Calculated properties

tetragonal HfSnO4 (I41/a, #88); hybrid DFT (HSE06); computed smallest direct gap 4.93 eV
CuHg2GaS4 (I-42m); hybrid DFT (HSE06); computed smallest direct gap 1.06 eV; computed energy gap including spin-orbit interaction 1.05 eV
CaLaCu4 (Imm2), no spin; DFT (r2SCAN); mass density 6.28 g/cm³; E_coh 3.74 eV/atom; Fermi-level density of states 0.541 per eV per atom
(116) tetragonal ScPd7Si2 surface (I4/mmm, #139); DFT (r2SCAN); surface energy per unit area 1.52 J/m²